Computed values

Ba3SeTe2 [P-6m2]
functional: rev-vdW-DF2
bulk modulus B0: 33 GPa